Within r2SCAN, a (11-20)-oriented Cd₂HgS₂Te surface [P3m1] (thickness t = 6.4 Å) is found to have a valence band maximum below the vacuum level of 5.8 eV.